Within harmonic transition-state theory on rev-vdW-DF2, the reaction RuF* + H* → Ru* + HF* on Al/Ru-terminated RuAl(110) (remark: this method missed its lab check on barriers; the saddle is only one stage's, and another may be higher; DFT didn't follow the whole path) is found to have a log10 of the site-normalized forward rate constant in s⁻¹ at unit coverages, 200 °C of -4.1, a log10 of the site-normalized forward rate constant in s⁻¹ at unit coverages, 300 °C of -1.1, a log10 of the site-normalized forward rate constant in s⁻¹ at unit coverages, 400 °C of 1.0 and a log10 of the reverse reaction rate per site in s⁻¹ at unit coverages and 300 °C of 11.4. Within harmonic transition-state theory on optB88-vdW//rev-vdW-DF2, HCOOH* + F* → HCOO* + HF* on Rh(111) predosed to 9.9 F per nm² (slab cell with a surface area of 1.01 nm²) (remark: the same calculation in rev-vdW-DF2 missed its lab check on clean surfaces' barriers; only an estimate, as no saddle converged) is found to have a log10 of the site-normalized forward rate constant in s⁻¹ at unit coverages, 200 °C of 6.8, a log10 of the site-normalized forward rate constant in s⁻¹ at unit coverages, 300 °C of 7.7 and a log10 of the site-normalized forward rate constant in s⁻¹ at unit coverages, 400 °C of 8.4. CH3OH* dissociation to CH2OH* and H* on the Ir(111) surface with 1.9 preadsorbed EtCp ligands per nm² (slab cell with a surface area of 1.61 nm²) was studied in harmonic transition-state theory on optB88-vdW//rev-vdW-DF2 (remark: the same calculation in rev-vdW-DF2 missed its lab check on clean surfaces' barriers), where its log10(k_1/s⁻¹), forward step, T = 200 °C equals 4.4, its log10(k_1/s⁻¹), forward step, T = 300 °C equals 5.7, its log10(k_1/s⁻¹), forward step, T = 400 °C equals 6.7 and its log10 of the reverse reaction rate per site in s⁻¹ at unit coverages and 300 °C equals 7.1. the reaction CH3CH(CH3)OH* → CH3C(CH3)OH* + H* on Ru(0001) precovered with 1.3 hfac per nm² (1.59 nm² cell, hfac: hexafluoroacetylacetonate) was studied in harmonic transition-state theory on RPBE//rev-vdW-DF2 (remark: may be too fast, as any rise to the separated fragments isn't counted), where its log10(k_1/s⁻¹), forward step, T = 200 °C equals 0.5, its log10(k_1/s⁻¹), forward step, T = 300 °C equals 2.6 and its log10(k_1/s⁻¹), forward step, T = 400 °C equals 4.1. Within harmonic transition-state theory on RPBE//rev-vdW-DF2, the reaction MoO2F2* → MoO2F* + F* on Mo(110) precovered with 23.2 B per nm² (1.12 nm² cell) (remark: the barrier may be far too high, as the path may not begin at the reactant's lowest pose; the barrier may be far too high, as the top wasn't joined to the reactant; no saddle, as the path falls straight to the products; may be too fast, as any rise to the separated fragments isn't counted) is found to have a log10(k_1/s⁻¹), forward step, T = 200 °C of 7.8, a log10(k_1/s⁻¹), forward step, T = 300 °C of 8.6, a log10(k_1/s⁻¹), forward step, T = 400 °C of 9.2 and a log10 of the fraction of gas-phase collisions with the surface that lead to reaction at 300 °C of -3.4. Within harmonic transition-state theory on optB88-vdW//rev-vdW-DF2, the reaction SiHF* → SiH* + F* on Ni/Si-terminated NiSi(010) (axes b < a < c) (remark: the same calculation in rev-vdW-DF2 missed its lab check on barriers; the barrier may be far too high, as the top wasn't joined to the reactant; no saddle, as the path falls straight to the products) is found to have a log10(k_1/s⁻¹), forward step, T = 200 °C of 8.3, a log10(k_1/s⁻¹), forward step, T = 300 °C of 9.1, a log10(k_1/s⁻¹), forward step, T = 400 °C of 9.6 and a log10 of the reverse reaction rate per site in s⁻¹ at unit coverages and 300 °C of 7.1.